{"compound": "ordered Sn3Te0.5Se0.5", "space_group": "Pmm2, no. 25", "system": "+1.6% (010) biaxial strain", "method": "DFT (PBEsol)", "atomic volume [Å³ per atom]": 28.5}
{"compound": "Cu5Al4", "space_group": "I4/mmm, no. 139", "method": "hybrid DFT (HSE06)", "computed band gap [eV]": 0.00}
{"compound": "In2B4PSb5", "space_group": "P3m1", "method": "DFT (r2SCAN)", "density of states N(E) averaged over approximately E_F ± 0.4 eV [states/eV per atom]": 0.310}
{"compound": "CsAgAu2Se2", "space_group": "C2/m, no. 12", "system": "-0.8% (001) biaxial strain", "method": "MS1", "computed band gap [eV]": 1.92}
{"compound": "HfCr4In3", "space_group": "P4/mmm, no. 123", "method": "DFT (PBEsol)", "density of states N(E) averaged over approximately E_F ± 0.2 eV [states/eV per atom]": 0.691, "degree of spin polarisation around E_F [%]": -50.88, "G_VRH [GPa]": 54.31, "VRH Young's modulus [GPa]": 140.0, "elastic constant C11 [GPa]": 143.6, "elastic constant C12 [GPa]": 100.3}
{"compound": "Pu2O2Se", "space_group": "P-3m1, no. 164", "method": "PBEsol+U+SOC", "maximum site-projected spin moment [μB]": 4.713, "largest magnitude of the atomic orbital moment μ_L [μB]": 3.492}
{"compound": "Ga7AlSe5S3", "space_group": "P3m1", "method": "HSE06+D3", "atomic volume [Å³ per atom]": 24.0}
{"compound": "Cu2TlAlSe4", "space_group": "Aem2, no. 39", "method": "DFT (r2SCAN)", "formation energy from the elements [eV per atom]": -0.49}
{"compound": "PbCuSeF", "space_group": "P4/nmm", "method": "DFT (PBEsol)", "formation energy from the elements [eV per atom]": -1.03}
{"compound": "PbRhO3", "space_group": "P63/mmc, no. 194", "system": "at the lattice parameters of BaRhO3", "method": "TPSS", "remark": "doubtful", "optical extinction coefficient at a wavelength of 193 nm": 1.988}
{"compound": "PdSn4", "space_group": "Ccce, no. 68", "system": "+3% (001) biaxial strain", "method": "DFT (r2SCAN)", "remark": "doubtful", "density of states N(E) averaged over approximately E_F ± 0.2 eV [states/eV per atom]": 0.334, "E_strain [meV atom⁻¹]": 7.544}
{"compound": "Pd3Au2Sn3", "space_group": "R-3m", "method": "DFT (PBEsol)", "formation energy from the elements [eV per atom]": -0.23}
{"compound": "Fe2Co3PdNi2", "space_group": "Cmmm", "method": "DFT (r2SCAN)", "atomic volume [Å³ per atom]": 11.6}
{"compound": "FeCo5Ge3", "space_group": "P63/mcm, no. 193", "method": "PET-OMat-S (machine-learned potential)", "bulk modulus B_0 [GPa]": 177}
{"compound": "Ti2NbMoSe8", "space_group": "Cm, no. 8", "system": "(100) plane strained biaxially by +1.5%, remaining dimensions unchanged", "method": "rVV10", "mean NN distance [Å]": 2.609, "smallest first-neighbour distance of titanium [Å]": 2.599, "longest center-to-vertex distance in the Ti coordination polyhedron [Å]": 2.658}
{"compound": "HfZr2Pt4Ge4", "space_group": "Immm, no. 71", "system": "at 8 gigapascals", "method": "DFT (r2SCAN)", "remark": "doubtful: the average over energy may be far from the value at the Fermi level itself, and can even change the other way", "density of states N(E) averaged over approximately E_F ± 0.4 eV [states/eV per atom]": 0.290}